r2SCAN gives a (010)-oriented surface of Ru3TaTi2 [Cmmm] (6.5 Å slab) a density of states within about 0.2 eV of the Fermi energy of 0.779 states/eV per atom.

HSE06 gives a (100)-oriented surface of PtTi2 [I4/mmm] (9.4 Å slab) a density of states within about 0.2 eV of the Fermi energy of 0.462 states/eV per atom.

r2SCAN predicts that the (110) surface of Au4Ag4Sn [I4/mmm] (6.3 Å film) (remark: doubtful) has a density of states within about 0.2 eV of the Fermi energy of 0.388 states/eV per atom.

PBEsol gives FePd4Pt4 [I4/mmm] a density of states within about 0.2 eV of the Fermi energy of 1.059 states/eV per atom, a spin polarisation of the electronic states near the Fermi level of -7.22 %, a Voigt–Reuss–Hill shear modulus of 81.57 GPa, an E_VRH of 219.5 GPa, an elastic stiffness constant C11 of 377.3 GPa and an elastic stiffness constant C12 of 139.3 GPa.

PBEsol predicts that a (110)-oriented surface of InLaMgSr [P4mm] (13.9 Å slab) has a density of states within about 0.2 eV of the Fermi energy of 0.977 states/eV per atom.

r2SCAN+D3(BJ) predicts that a (100)-oriented surface of Ag2CuSe4Sn [I-42m] (11.4 Å slab) has a density of states within about 0.2 eV of the Fermi energy of 0.421 states/eV per atom.

r2SCAN predicts that a (100)-oriented surface of O4TiV [Pmma] (7.6 Å slab) has a density of states within about 0.2 eV of the Fermi energy of 0.152 states/eV per atom, a spin polarisation of the electronic states near the Fermi level of 99.99 % and a max. atomic spin moment ms of 1.234 Bohr magnetons.

LDA gives a (110)-oriented surface of Ge4IrRh [I4_1/amd] (8.3 Å slab) a density of states within about 0.2 eV of the Fermi energy of 0.544 states/eV per atom.

r2SCAN gives a (101)-oriented surface of Ga3Zr5 [I4/mcm] (11.9 Å slab) a density of states within about 0.2 eV of the Fermi energy of 1.104 states/eV per atom.

PBEsol predicts that a (010)-oriented surface of Ge2Hf2Pt [C2/m] (8.1 Å slab) has a density of states within about 0.2 eV of the Fermi energy of 0.731 states/eV per atom.

HSE06 predicts that the (0001) surface of MgCu2Zn4 [R-3m] (12.4 Å film) has a density of states within about 0.2 eV of the Fermi energy of 0.252 states/eV per atom.

rVV10 gives S3SeTaW [Cm] a density of states within about 0.2 eV of the Fermi energy of 0.517 states/eV per atom.

r2SCAN predicts that a (001)-oriented surface of GeNbSc [I4/mmm] (7.4 Å slab) has a density of states within about 0.2 eV of the Fermi energy of 0.527 states/eV per atom.

PBEsol gives a (110) film of TiNbMnRu (about 9 Å thick) a density of states within about 0.2 eV of the Fermi energy of 0.872 states/eV per atom.

MS-B86bl gives MgTaN2 [I41/amd] a density of states within about 0.2 eV of the Fermi energy of 0.207 states/eV per atom.

r2SCAN predicts that a (101)-oriented surface of Hf4NiSi [P4/mcc] (4.0 Å slab) has a density of states within about 0.2 eV of the Fermi energy of 0.833 states/eV per atom.

BEEF-vdW gives a (10-10) film of Nb2Co3Sn (about 9 Å thick (on the ordered crystal's own axes), with Pt for the outermost Co) a density of states within about 0.2 eV of the Fermi energy of 1.305 states/eV per atom.

PBEsol predicts that a (10-10)-oriented surface of BiSn3Te4 [R-3m] (6.6 Å slab) has a density of states within about 0.2 eV of the Fermi energy of 0.333 states/eV per atom.

r2SCAN gives CrS6V2 [C2/m] a density of states within about 0.2 eV of the Fermi energy of 0.460 states/eV per atom, a spin polarisation of the electronic states near the Fermi level of 84.45 % and a max. atomic spin moment ms of 2.585 Bohr magnetons.

HISS predicts that the (001) surface of TaCo2B4 [Immm] (6.2 Å film) has a density of states within about 0.2 eV of the Fermi energy of 0.313 states/eV per atom.

r2SCAN gives the (11-20) surface of CoPdNi2 [P-6m2] (5.1 Å film) a density of states within about 0.2 eV of the Fermi energy of 0.860 states/eV per atom, a spin polarisation of the electronic states near the Fermi level of -57.44 % and a max. atomic spin moment ms of 2.115 Bohr magnetons.

r2SCAN predicts that Fe2MnNi [I4/mmm] has a density of states within about 0.2 eV of the Fermi energy of 0.692 states/eV per atom, a mean Fermi speed of 3.484 10⁵ m/s, a spin polarisation of the electronic states near the Fermi level of -43.04 % and a max. atomic spin moment ms of 3.289 Bohr magnetons.

r2SCAN+SOC predicts that a (010)-oriented surface of HfNZr2 [Immm] (4.4 Å slab) has a density of states within about 0.2 eV of the Fermi energy of 0.590 states/eV per atom.

BEEF-vdW predicts that a (001)-oriented surface of C3Cr2Ta2 [C2/m] (9.7 Å slab) has a density of states within about 0.2 eV of the Fermi energy of 0.553 states/eV per atom, a spin polarisation of the electronic states near the Fermi level of -14.70 % and a max. atomic spin moment ms of 1.021 Bohr magnetons.

HSE06 gives a (110)-oriented film of SeZr3 (roughly 8 Å in thickness, outermost Zr sites occupied by Sn) a density of states within about 0.2 eV of the Fermi energy of 0.310 states/eV per atom.

HSE06 predicts that a (11-20)-oriented surface of Mo4NbTa2Ti [R-3m] (4.5 Å slab) has a density of states within about 0.2 eV of the Fermi energy of 0.981 states/eV per atom.

PBEsol gives Fe3Pd2Pt [Pmmm] a density of states within about 0.2 eV of the Fermi energy of 0.625 states/eV per atom, a spin polarisation of the electronic states near the Fermi level of -46.30 %, a Voigt–Reuss–Hill shear modulus of 95.85 GPa, an E_VRH of 248.8 GPa, a max. atomic spin moment ms of 2.981 Bohr magnetons and a Poisson's ratio (Voigt–Reuss–Hill average) of 0.298.

LDA gives a (010)-oriented surface of C5OZr6 [C2/m] (4.9 Å slab) a density of states within about 0.2 eV of the Fermi energy of 0.698 states/eV per atom.

HSE06 gives Mn4TiV5 [P4/mmm] a density of states within about 0.2 eV of the Fermi energy of 0.359 states/eV per atom.

HSE06 gives a (001)-oriented surface of AuNb4 [C2/m] (21.7 Å slab) a density of states within about 0.2 eV of the Fermi energy of 0.688 states/eV per atom.

HSE12s gives a (100)-oriented surface of BaGaZn3 [I4mm] (9.0 Å slab) (remark: doubtful) a density of states within about 0.2 eV of the Fermi energy of 0.526 states/eV per atom.

MS0 gives CaLaNiCu [Amm2] a density of states within about 0.2 eV of the Fermi energy of 0.719 states/eV per atom and a mean Fermi speed of 3.613 10⁵ m/s.